aluminium nitride (AlN), Li substitutional on Al complexed with a H interstitial defect, charge -1, C3v symmetry, atom: the defect's H, with 1 N and 1 Li as neighbours
functional: r²SCAN
Einstein frequency along the stiffest axis (all other atoms fixed): 3477 cm-1
middle principal Einstein frequency of the atom with the rest of the lattice held fixed: 654 cm-1
lowest principal Einstein frequency of the atom with the rest of the lattice held fixed: 649 cm-1

4H-carborundum, B substitutional on C complexed with a F interstitial defect, 4H polytype, charge +1, Cs symmetry, atom: the defect's F, with 1 B and 1 Si as neighbours
functional: r²SCAN
Einstein frequency along the stiffest axis (all other atoms fixed): 769 cm-1
middle principal Einstein frequency of the atom with the rest of the lattice held fixed: 268 cm-1
lowest principal Einstein frequency of the atom with the rest of the lattice held fixed: 205 cm-1

h-BN (P63/mmc), Al on B's site next to C on B's site, at the measured lattice, charge -1, C1 symmetry, atom: the defect's C, with 3 N as neighbours
functional: r²SCAN
remark: the defect's name may not fit its relaxed structure
Einstein frequency along the stiffest axis (all other atoms fixed): 1277 cm-1
middle principal Einstein frequency of the atom with the rest of the lattice held fixed: 1125 cm-1
lowest principal Einstein frequency of the atom with the rest of the lattice held fixed: 647 cm-1

rhombohedral LaAlO3 (R-3c), N on O's site next to a vacancy of La, charge +1, C1 symmetry, atom: the defect's N, with 2 O and 1 La as neighbours
functional: r²SCAN
Einstein frequency along the stiffest axis (all other atoms fixed): 846 cm-1
middle principal Einstein frequency of the atom with the rest of the lattice held fixed: 670 cm-1
lowest principal Einstein frequency of the atom with the rest of the lattice held fixed: 268 cm-1